Computed values

HSEsol gives GeSe₃ (P2₁/m) (+1.6% isotropic strain within the (001) plane) a calculated smallest direct gap of 0.537 eV. hybrid DFT (HSE06) gives Rb2GeBr2I2 (I4/mmm) a calculated smallest direct gap of 1.754 eV, a hole mass (harmonic mean over directions) of 0.199 m_e, a shear modulus (Hill average) of 7.07 GPa, a Young's modulus (Hill average) of 18.28 GPa, an elastic constant C11 of 36.30 GPa and an elastic constant C12 of 7.50 GPa.